{"compound": "GaHg2Mg5 (101)", "space_group": "I4/mcm", "method": "r²SCAN", "work function φ [eV]": 3.81}